Simulation summary

With TASK, we obtain for H_i near the a-HfO2/1L-WSe2 interface (site 0.4 Å deep in the WSe2 monolayer from interface 2, bound to 1 O (charge +1) or to 1 Hf (charge -1)) (remark: one site in one model; a metastable level in HSE06; the same calculation in HSE06 missed its lab check) a transition level above valence band of monolayer WSe2 (0/-1) of 0.59 eV.
Calculations on a Se vacancy with added F near the interface of h-BN on monolayer WSe2 (1.6 Å into the monolayer WSe2 from interface 1) with r²SCAN+rVV10 (remark: one site in one model; includes a wider rearrangement of the stack; the same calculation in HSE06 missed its lab check) yield a transition level above valence band of monolayer WSe2 (+1/0) of 0.68 eV and a transition level above valence band of monolayer WSe2 (0/-1) of 1.30 eV.